Simulation summary

When rocksalt potassium fluoride is calculated with r2SCAN meta-GGA, the B_0 is 35 GPa. Experiment gives it a bulk modulus of 30.5 GPa (rocksalt, 293 K).
When cerium monosilicide (space group Pnma, No. 62) is calculated with optB88-vdW, the heat of formation is -0.60 eV per atom.
When pyrite-type SiP2 (space group Pa-3) is calculated with vdW-DF2, the calculated E_gap is 0.00 eV. As measured, SiP2 (phase not stated) has a band gap of 2.0 eV.
We ran r2SCAN, corrected for spin-orbit coupling on HfAu3 (space group Pmmn) and found that its heat of formation is -0.53 eV per atom.